First-principles data

Crystal & Space group & Method & Remark & Energy of formation [eV per atom] \\
\hline
SrMgAu2Si2 & P-3m1 & HSE06 hybrid DFT & - & -0.46 \\
monoclinic Rb$_2$Zn$_2$OS$_2$ & C2/m & DFT (PBEsol) & - & -1.18 \\
orthorhombic SnGe$_5$Si$_2$ & Amm2 & DFT (PBEsol) & - & 0.06 \\
tetragonal RuRh$_3$ & I4/mmm & optPBE-vdW & - & 0.02 \\
monoclinic vanadium diphosphide & C2/m & DFT (PBEsol) & - & -0.75 \\
TaMo2N3 & Amm2 & optB88-vdW & - & -0.78 \\
SrCaY2Au4Zn4 & C2/m & SG4 & - & -0.58 \\
trigonal SrMg$_5$P$_4$ & P-3m1 & DFT-LDA & - & -0.84 \\
tetragonal Zr$_2$WMo & P4mm & r2SCAN meta-GGA & - & 0.05 \\
monoclinic LuScSi$_2$O$_7$ & C2 & rSCAN & doubtful: it includes the strain energy of another functional's geometry & -3.52 \\
half-Heusler ZrNiGe & F-43m & HSE06 hybrid DFT & - & -0.90 \\
hexagonal NaTaSe$_2$ & P-6m2 & SCAN & doubtful: it includes the strain energy of another functional's geometry & -1.00 \\